{"compound": "hexagonal perovskite rubidium nickel chloride (10-10) surface", "system": "terminated by Rb over Cl, from the bulk band edges", "method": "r2SCAN+U", "electron affinity [eV]": 2.93}